First-principles data

orthorhombic CaNb₃O₆ (calcium niobium oxide) (Immm, #71) by r2SCAN -> shear modulus μ 95.4 GPa, modulus of elasticity in tension 244 GPa, Poisson's ratio ν 0.28, mass density 5.65 g cm⁻³, bulk modulus under hydrostatic loading 182 GPa, A^U 0.25
monoclinic intermetallic AgGa₉Al₂ (C2/m, #12) by r2SCAN -> shear modulus μ 20.3 GPa, modulus of elasticity in tension 54.9 GPa, Poisson's ratio ν 0.35, mass density 6.08 g cm⁻³, bulk modulus under hydrostatic loading 60.0 GPa, A^U 2.3
monoclinic Cr₃SSe₃ (Cm, #8) by r2SCAN -> shear modulus μ 37.3 GPa, modulus of elasticity in tension 95.5 GPa, Poisson's ratio ν 0.28, mass density 5.19 g cm⁻³, bulk modulus under hydrostatic loading 71.5 GPa, A^U 0.28
SrMn3Al9 (C2/m) by r2SCAN -> shear modulus μ 61.9 GPa, modulus of elasticity in tension 147 GPa, Poisson's ratio ν 0.19, mass density 3.81 g cm⁻³, bulk modulus under hydrostatic loading 78.1 GPa, A^U 0.17
orthorhombic YCu₂Si (yttrium copper silicide) (Cmcm, #63) by r2SCAN -> shear modulus μ 42.8 GPa, modulus of elasticity in tension 113 GPa, Poisson's ratio ν 0.32, mass density 6.24 g cm⁻³, bulk modulus under hydrostatic loading 105 GPa, A^U 2.4
hexagonal AlC₂GeTa₄ (P-6m2, #187) by r2SCAN -> shear modulus μ 108 GPa, modulus of elasticity in tension 276 GPa, Poisson's ratio ν 0.28, mass density 12.4 g cm⁻³, bulk modulus under hydrostatic loading 210 GPa, A^U 0.88
monoclinic intermetallic ZrTa₈Nb₂ (C2/m, #12) by r2SCAN -> shear modulus μ 48.4 GPa, modulus of elasticity in tension 133 GPa, Poisson's ratio ν 0.38, mass density 14.1 g cm⁻³, bulk modulus under hydrostatic loading 178 GPa, A^U 0.01
cubic TiNb₃N₄ (titanium niobium nitride) (Pm-3m, #221) by r2SCAN -> shear modulus μ 148 GPa, modulus of elasticity in tension 383 GPa, Poisson's ratio ν 0.30, mass density 7.60 g cm⁻³, bulk modulus under hydrostatic loading 319 GPa, A^U 1.2